With r2SCAN+U, we obtain for Li₄GaCr₃O₈ (#10) a net magnetization of 0.0 μB/atom.

With r2SCAN+U, we obtain for CaCu₂O₄ (#88) a net magnetization of 0.0 μB/atom.

Calculations on cubic SrVO3 (Pm-3m) with r2SCAN+U yield a net magnetization of 0.2 μB/atom.

Calculations on NaCl-type RbBr with r2SCAN meta-GGA yield a net magnetization of 0.0 μB/atom.

Calculations on Cs₂GeS₃ (#12) with r2SCAN+rVV10 yield a net magnetization of 0.0 μB/atom.

Calculations on Sc4GeTe4 (C2/m) with r2SCAN+rVV10 yield a net magnetization of 0.0 μB/atom.

With r2SCAN+rVV10, we obtain for Zn3Al2SeS5 (R3) a net magnetization of 0.0 μB/atom.

Calculations on W₃MoSe₈ (#187) with r2SCAN+rVV10 yield a net magnetization of 0.0 μB/atom.

Calculations on CaZnSe₂ (#31) with r2SCAN+rVV10 yield a net magnetization of 0.0 μB/atom.

With r2SCAN meta-GGA, we obtain for Zr₂Rh₃Pd₃ (#47) a net magnetization of 0.1 μB/atom.

Calculations on La₂Sn₂O₇ (#14) with r2SCAN meta-GGA yield a net magnetization of 0.0 μB/atom.

With r2SCAN+rVV10, we obtain for CaCdZn₂Se₄ (#121) a net magnetization of 0.0 μB/atom.

With HSE06 hybrid DFT, we obtain for Li₂Ta₄O₁₁ (#167) a net magnetization of 0.0 μB/atom.

With r2SCAN+U, we obtain for FeVO4·H2O (P-1) a net magnetization of 0.0 μB/atom.

Calculations on ZnMnGa₄S₈ (#81) with r2SCAN+rVV10 yield a net magnetization of 0.0 μB/atom.

Calculations on CdIn₅S₈ (#216) with r2SCAN meta-GGA yield a net magnetization of 0.0 μB/atom.

With HSEsol, we obtain for La₂SiN₃ (#64) a net magnetization of 0.0 μB/atom.

With r2SCAN meta-GGA, we obtain for Ni₃Si₄ (#166) a net magnetization of 0.0 μB/atom.

With r2SCAN meta-GGA, we obtain for Sr₂Pt₈P (#38) a net magnetization of 0.0 μB/atom.

With r2SCAN meta-GGA, we obtain for YPt2Ge (Pnma) a net magnetization of 0.0 μB/atom.

With r2SCAN meta-GGA, we obtain for V8InC4 (C2/m) a net magnetization of 0.0 μB/atom.

Calculations on YZr₃Al₈ (#156) with r2SCAN meta-GGA yield a net magnetization of 0.0 μB/atom.

With r2SCAN+rVV10, we obtain for Cu2MgGeTe4 (I-4) a net magnetization of 0.0 μB/atom.

Calculations on LaNb₂Ge₂ (#139) with DFT (PBEsol) yield a net magnetization of 0.0 μB/atom.